Calculated properties

[RPBE on r²SCAN geometries] AlSc (Pm-3m), Sn substituting for Al (remark: not checked against measurements): solution energy of Sn relative to bulk Sn and bulk Al = 0.15 eV
[TASK on r²SCAN+rVV10 geometries] F-doped 2H-MoSe₂ (P63/mmc) with 2.08% of Se sites substituted (6.7×10²⁰ cm⁻³), layered bulk, q = 0 dopants in a periodic supercell, cell fixed at the host r2SCAN+rVV10 lattice, dopant site m, spin-orbit coupling not included (remark: not checked against measurements; another form is close in energy, and other methods may prefer it): undoped-host energy of the conduction valley 0.25 of the way from K toward H, measured from the CBM = 0.033 eV, doping-induced change in the energy of the conduction valley at 0.25 of the way along K→H relative to the CBM = -0.043 eV, K valley depth below the valence band maximum (undoped host) = 0.329 eV, change upon doping in how far the K valence valley lies below the VBM = 0.006 eV
[HSE06 on r²SCAN geometries] Si (Fd-3m), Te replacing Si at a full screw dislocation, Burgers vector 1/2⟨110⟩, line along ⟨110⟩, core structure: glide set, reconstructed with a double period, one defect per 15.4 Å of line (remark: the same calculation in r2SCAN missed its lab check): dislocation binding energy for a Fermi level 0.22 eV above the valence band maximum, positive if attractive = 0.44 eV, dislocation binding energy for a Fermi level 0.95 eV above the valence band maximum, positive if attractive = 1.28 eV
[r2SCAN meta-GGA] interstitial Au impurity in hydrogenated silicon carbonitride dielectric (amorphous SiCN:H, [H] = 39 at.%), ground-state site in each structural model, averaged over models (remark: not checked against measurements; the glass is a bond-switching model): transition level ε(-/+) measured from the VBM = 1.45 eV
[optB86b-vdW on r²SCAN geometries] NV (P-6m2), Mg diffusion by exchange with a vacancy, replacing vanadium, with a vanadium-site vacancy as its partner (remark: not checked against measurements; a structure wasn't relaxed in its final electronic state; activation energies built on it missed their lab check): E_m in the (001) plane = 2.62 eV, upper bound on the 3D migration barrier = 3.07 eV, maximum saddle-point energy of the dopant-moving jumps, with the lowest dopant–vacancy pair as zero = 1.00 eV
[r2SCAN meta-GGA] Ta segregated at the Σ5 (310)[001] symmetric tilt grain boundary in bcc W, most stable site, solute coverage of 1 atom per 0.79 nm²: closest Ta-W separation at the solute atom = 2.71 Å, Bader charge of the tantalum solute = 0.82 e, Voronoi volume V_V of solute Ta = 18.4 Å³
[HSE06 hybrid DFT] Cu atom at an interstitial site inside a suspended 1T-PtSe₂ monolayer (remark: the same atoms are lower as another defect; a hybrid suits the metal reservoir poorly; not checked against measurements): E^f[D^0] with fcc Cu as the Cu reservoir = 2.13 eV
[HSE06 hybrid DFT] an O vacancy near the interface of amorphous Al2O3 on β-Ga2O3(-201), 3.7 Å into the amorphous Al2O3 from interface 1, at a site bonded to 3 Al (remark: one site in one model; one charge is only metastable; a lower structure may be missing; this method missed its lab check): trap energy E_T − E_V for the +2/0 transition, with respect to the a-Al₂O₃ valence band = 3.53 eV, (+2/0) charge transition level below the CBM of amorphous Al₂O₃ = 1.91 eV
[DD-PBE0 on HSE06 geometries] monoclinic Ga₂O₃, Cd substituting for Ga, charge 0, spin 1/2, on the Ga site with 6 O at a mean 2.00 Å, about C1 symmetry, nucleus: O with 2 Ga at 1.80 to 1.81 Å and 1 Cd at 2.11 Å, 3.19 Å from the atom with the most spin: isotropic ¹⁷O HFCC = -11.3 MHz, ¹⁷O anisotropic HFCC A_aniso (A∥ = A_iso + 2A_aniso) = -8.31 MHz, electric quadrupole interaction constant eQV_zz/h of O-17 = 6.60 MHz, local spin population from Voronoi analysis = 0.046 electrons
[rev-vdW-DF2] hydroxylated α-cristobalite SiO₂(101) (single silanols, 4.9 OH/nm²), band of the Si-O stretch of OH bonded to Si (mixed with the bend of OH bonded to Si; motion of the slab's own bonds; 6 modes per cell) at the reacting site before the step O-H* + Mo(NtBu)2(NMe2)2 → O-Mo(NtBu)2(NMe2)* + HNMe2, 1.6 nm² supercell (remark: not checked against measurements): out-of-plane IR intensity per cell = 410 km/mol
[RPBE on rescaled r²SCAN geometries] Ru (P6₃/mmc), S interstitial defect, at 1 bar S₂, assuming no compound formation (remark: not checked against measurements; the small cell strains the interstitial, raising its energy): log₁₀ solubility of S (S/host atomic ratio) at 100 °C = -51.5, log₁₀ solubility of S (S/host atomic ratio) at 400 °C = -31.0, log₁₀ solubility of S (S/host atomic ratio) at 800 °C = -21.4
[harmonic transition-state theory on r²SCAN+rVV10//rev-vdW-DF2] reaction Hf(MeCp)2N* → Hf(MeCp)2* + N* on Hf/N-terminated HfN(100) (remark: the same calculation in rev-vdW-DF2 missed its lab check on barriers; an adsorbate's ring lies on the surface, and has nearly left its metal; the barrier may be far too high, as the path may not begin at the reactant's lowest pose): log10 of the rate constant of the forward reaction in s⁻¹ at 200 °C = -19.1, log10 of the rate constant of the forward reaction in s⁻¹ at 300 °C = -13.6, log10 of the rate constant of the forward reaction in s⁻¹ at 400 °C = -9.8
[binary-encounter-Bethe (BEB) theory on G0W0 levels//ωB97X-D3(BJ)] gaseous RhCp(vtms), name: (cyclopentadienyl)(vinyltrimethylsilane)rhodium (remark: not checked against measurements): total electron-impact ionization cross section Q_ion(8 eV) = 0.427 Å², total electron-impact ionization cross section Q_ion(10 eV) = 1.83 Å², total electron-impact ionization cross section Q_ion(12 eV) = 4.14 Å², total electron-impact ionization cross section Q_ion(15 eV) = 8.67 Å², total electron-impact ionization cross section Q_ion(20 eV) = 17.3 Å², total electron-impact ionization cross section Q_ion(30 eV) = 29.2 Å²
[r2SCAN meta-GGA] amorphous In-Zn oxide (In:Zn = 1:5), O atom (bonded to 3 In and 1 Zn; to 2 In and 1 Zn without the defect; 2.93 Å from the defect) at interstitial H (charge -1; as a hydroxyl; nearest metals Zn at 2.4 Å, Zn at 2.4 Å, In at 2.6 Å, Zn at 2.7 Å and In at 2.9 Å) (remark: such values missed their lab check; a learned potential made the glass; it may ionize in a larger cell; metals trap two of the electrons, and in HSE06 such forms are almost never as stable as charge +1): ¹⁷O NMR quadrupolar coupling parameter C_Q = 2.89 MHz, EFG asymmetry parameter η = 0.36
[binary-encounter-Bethe (BEB) theory on G0W0 levels//ωB97X-D3(BJ)] gaseous CoCl2(OH), name: dichloro(hydroxo)cobalt (remark: not checked against measurements): peak electron-impact total ionization cross section (TICS) = 11.5 Å², electron energy at which the ionization cross section peaks = 85 eV
[CCSD(T)//ωB97X-D3(BJ)] gas-phase ligand-exchange reaction Ru(CH₃)F₄ + Al(CH₃)₃ → Ru(CH₃)₂F₃ + Al(CH₃)₂F (remark: not checked against measurements): enthalpy of reaction at 298 K = -149.3 kJ mol⁻¹
[DD-PBE0 on HSE06 geometries] wurtzite AlN, C–Ti complex (C_N–Ti_Al), charge -1, spin 1/2, about Cs symmetry, nucleus: Al with 3 N at 1.91 to 1.92 Å and 1 C at 1.92 Å, 3.0 Å from the atom with the most spin (remark: the isotropic part lacks core polarization): a_iso(²⁷Al) = -4.58 MHz, axial part b of the aluminum-27 hyperfine interaction (A∥ = A_iso + 2b) = 0.63 MHz
[r²SCAN+rVV10] clean Ir(111), band of the antisymmetric deformation of CH3 bonded to Ir (mixed with the antisymmetric deformation of CH3 bonded to Pt; 2 modes per cell) at the reacting site after the step Pt(MeCp)Me3 → Pt(MeCp)Me2* + Me*, 1.0 nm² supercell (remark: such values missed their lab check in r2SCAN+rVV10; other bonds also changed, which the equation doesn't show; the product may have lower forms): ν̃_harm of the band's lowest-wavenumber component = 1416 cm-1, ν̃_harm of the band's highest-wavenumber component = 1426 cm-1
[optB86b-vdW on r²SCAN geometries] Mo₃Si (Pm-3n), K diffusion by exchange with a vacancy, replacing molybdenum, with a molybdenum-site vacancy as its partner (remark: not checked against measurements; activation energies built on it missed their lab check): E_m along [010] = 4.08 eV, upper bound on the 3D migration barrier = 4.53 eV, maximum saddle-point energy of the dopant-moving jumps, with the lowest dopant–vacancy pair as zero = 4.08 eV
[r²SCAN on r²SCAN+rVV10 geometries] a-InGaZnO₄ functionalized with OH at 6.9 groups/nm², Ga atom (bonded to 3 N, and to O of the surface) of intact adsorbed Ga(NMe2)3, adsorbed at an areal density of 0.86/nm² (remark: one small patch, and a learned potential made the glass; the surface is metastable, as it has a lower form; a bond of the surface opens): ground-state Bader charge of Ga = 1.71 e, Bader charge on core-ionised Ga, counting the hole's positive charge = 2.04 e, number of electrons gained by the adsorbate on core-hole formation from Bader analysis, which overestimates the charge transfer = 0.23
[HSE06 (partly with r²SCAN force constants) + T-matrix and Boltzmann transport] zinc-blende AsGa (F-43m), Au interstitial defect, charge state +1, free-carrier scattering neglected, defect concentration 1 × 10²⁰ cm⁻³ (remark: the same calculation in r2SCAN missed its lab check on dopants that give free carriers; the defect's scattering is probably a little low; rough, as an atom is too loosely held to be harmonic): κ_lat(200 K) = 22.6 W/mK, κ_lat(400 K) = 14.5 W/mK, κ_lat(600 K) = 10.8 W/mK
[HSE06 hybrid DFT] α-Al₂O₃ (R-3c), Si–H complex (Si_Al–Hᵢ), spin state with total moment 0 μB for defect charge +2 and 1 μB for defect charge +1 (remark: it has rearranged away from the named sites; one charge is never the lowest (negative U); the pair isn't bound at some charges): mass-weighted displacement ΔQ between charge states +2 and +1 = 2.18 amu^½ Å, max. atomic displacement, +2/+1 = 1.02 Å
[r²SCAN with HSE06 band edges] ordered Mg₀.₂₅Zn₀.₇₅Se (P-43m), Mo substituting for Mg, ordered structure, atoms exchanged with the bulk elements (remark: not checked against measurements): E_form (E_F at midgap) = 4.11 eV, lowest-formation-energy charge state at midgap = 1 e
[ωB97M-V//r²SCAN+rVV10] (0001)-oriented LaF₃ surface, ligand transfer F* + SOCl2 → Cl* + SOFCl, which hands Cl to a top La atom (originally bonded to 9 F), surface unit cell of 1.33 nm² (remark: r2SCAN+rVV10 missed its lab check on barriers; a lower path may exist): E_a from the adsorbed state = 1.73 eV, saddle-point energy relative to the separated reactants = 0.93 eV, reverse activation energy from the adsorbed products = 1.86 eV, effective barrier including desorption, defined as the largest rise from any state to a later state = 1.73 eV